{"formula": "MnGa₂ (100)", "sg": "P4/mmm", "xc": "RPBE", "energy of hydrogen adsorption with the revised Perdew–Burke–Ernzerhof (RPBE) functional [eV]": -0.27}
{"formula": "Sc₇NbB₂₄O₄₈", "sg": "P1", "xc": "r²SCAN", "remark": "the magnetic order is undecided", "max. atomic moment [μB]": 0.99, "net magnetization [T]": 0.03, "E(lowest non-FM order) − E(FM) [meV per magnetic atom]": 0.0}
{"formula": "Ti₃PN", "sg": "Cmcm", "xc": "r²SCAN", "V/N [Å^3/atom]": 12.6}
{"formula": "TeSeO₄ (110)", "sg": "Ima2", "xc": "r²SCAN", "surface energy γ [J m⁻²]": 0.33}
{"formula": "Mn2VGe", "sg": "Fm-3m", "xc": "r²SCAN", "calculated density [g cm⁻³]": 6.95, "ΔE vs. competing phases [meV per atom]": 1, "atomisation energy per atom [eV/atom]": 3.99, "density of states at the Fermi level [per eV per atom]": 0.24}
{"formula": "Cu₂TiTe₃", "sg": "C2/m", "xc": "r²SCAN", "calculated density [g cm⁻³]": 6.51, "ΔE vs. competing phases [meV per atom]": -19, "atomisation energy per atom [eV/atom]": 3.70, "density of states at the Fermi level [per eV per atom]": 0.03}
{"formula": "Sc₃₁GaO₃₂(O₂)₁₆", "sg": "Cm", "xc": "r²SCAN", "V/N [Å^3/atom]": 10.5}
{"formula": "ZrGe₁₆Si₁₅S₄₈", "sg": "P1", "xc": "r2SCAN+rVV10", "V/N [Å^3/atom]": 23.5}
{"formula": "PdRh₂Te₆", "sg": "C2/m", "xc": "r²SCAN", "calculated density [g cm⁻³]": 7.99, "ΔE vs. competing phases [meV per atom]": 13, "atomisation energy per atom [eV/atom]": 3.59, "density of states at the Fermi level [per eV per atom]": 0.38}
{"formula": "BaErAuSe3", "sg": "Cmcm", "xc": "r2SCAN+rVV10", "V/N [Å^3/atom]": 26.0}
{"formula": "V", "sg": "Im3̄m", "xc": "r²SCAN", "modulus of rigidity (G) [GPa]": 30, "Young's modulus of elasticity [GPa]": 86, "experiment": "shear modulus = 46.4 GPa, Young's modulus = 131 GPa (bcc, 298 K)"}
{"formula": "BaInSn", "sg": "P6₃/mmc", "xc": "r²SCAN", "calculated density [g cm⁻³]": 5.86, "ΔE vs. competing phases [meV per atom]": -26, "atomisation energy per atom [eV/atom]": 3.25, "density of states at the Fermi level [per eV per atom]": 0.21}
{"formula": "PbSnSe2", "sg": "R-3m", "xc": "r2SCAN+rVV10", "V/N [Å^3/atom]": 27.9}
{"formula": "triclinic NiV₂O₆ (120)", "xc": "r2SCAN+U+rVV10", "remark": "perhaps lowered by a distortion", "surface energy γ [J m⁻²]": 0.96}
{"formula": "UAl2Ge", "sg": "P4/mmm", "case": "(001) surface", "xc": "r²SCAN", "surface energy γ [J m⁻²]": 1.17}
{"formula": "Bi₃TeS₂", "sg": "P3̄m1", "xc": "r2SCAN+D4", "modulus of rigidity (G) [GPa]": 17, "Young's modulus of elasticity [GPa]": 43}
{"formula": "OsSbSe", "sg": "P21/c", "xc": "r²SCAN", "ΔHf [eV/atom]": -0.24}
{"formula": "CuAlSeS", "sg": "Cc", "xc": "the study of doping limits (r2SCAN, against HSE06's band edges)", "p-type doping limit above the VBM [eV]": -0.20, "n-type Fermi-level pinning position below the conduction band edge [eV]": 1.30, "doping limit (lesser of n-type and p-type) [eV]": -0.20}
{"formula": "Hf₂Mn₃Si", "sg": "P6₃/mmc", "xc": "r²SCAN", "ΔHf [eV/atom]": -0.41}
{"formula": "Mn₃FeAl₄", "sg": "P4/mmm", "xc": "r²SCAN", "bulk modulus [GPa]": 107}
{"formula": "NiRuGa2", "sg": "P4/mmm", "case": "species: H2S", "xc": "r²SCAN", "negative of the reaction energy for H₂S uptake [eV per molecule]": 0.81, "first-step H₂S uptake by mass [%]": 2.3}
{"formula": "Hf₂Cr₂C₃", "sg": "C2/m", "xc": "r²SCAN", "ΔHf [eV/atom]": -0.56}
{"formula": "La₂N", "sg": "R3̄m", "xc": "r2SCAN+D4", "theoretical energy gap [eV]": 0.00}
{"formula": "Mg₂Sc₃CrS₈", "sg": "R3̄m", "xc": "r²SCAN", "V/N [Å^3/atom]": 20.9}
{"formula": "Sc5TeSe4", "sg": "Immm", "xc": "r²SCAN", "modulus of rigidity (G) [GPa]": 41, "Young's modulus of elasticity [GPa]": 106}
{"formula": "Y₃Pd₂Ge₃", "sg": "Cmcm", "case": "Heᵢ defect", "xc": "r²SCAN", "remark": "in a cell of 32 atoms", "binding energy of a single interstitial He atom [eV]": -1.19, "V(host + one He atom) − V(host) [Å³]": 2.9}
{"formula": "YPt₅Si", "sg": "P4/mmm", "xc": "r²SCAN", "modulus of rigidity (G) [GPa]": 76, "Young's modulus of elasticity [GPa]": 204}
{"formula": "Ho₄Pd₃AgAs₄", "sg": "Pm", "xc": "r²SCAN", "modulus of rigidity (G) [GPa]": 46, "Young's modulus of elasticity [GPa]": 120}
{"formula": "Mn3Al4", "sg": "Immm", "xc": "r²SCAN", "bulk modulus [GPa]": 73}
{"formula": "Al₂TeSe₂ (110)", "sg": "I4₁md", "xc": "r²SCAN", "remark": "may be polar", "surface energy γ [J m⁻²]": 0.61}
{"formula": "KV₃O₇ (001)", "sg": "Pmmn", "xc": "r²SCAN", "surface energy γ [J m⁻²]": 0.19}
{"formula": "CaCrTeO₆", "sg": "P312", "xc": "r2SCAN+rVV10", "net spin moment [μ_B/atom]": 0.00}